Simulation summary

NiAs-type ScTe in P63/mmc, B substituting for Te, 25% B / WC / density of states within about 0.4 eV of the Fermi level: 0.775 states/eV per atom
Ti3C2Si in P63/mmc, hexagonal, Zn dopant on a Ti site (Zn_Ti) (6-fold site), 1 of 24 replaced / DFT-LDA / density of states within about 0.4 eV of the Fermi level: 0.296 states/eV per atom